formula, case, theory, remark, quadrupole coupling C_Q of ¹⁷O [MHz]
low-density amorphous InGaZnO₄ (4.75 g/cm³), "O atom (bonded to 1 In and 2 Zn; 3.30 Å from the defect) at interstitial H (charge -1; as H on metal; nearest metals In at 1.9 Å, Zn at 1.9 Å, In at 2.3 Å, Ga at 3.1 Å and In at 3.3 Å)", LAK on r²SCAN geometries, such values missed their lab check; a learned potential made the glass; usually not the lowest form at this charge; includes a lasting rearrangement of the glass, 4.21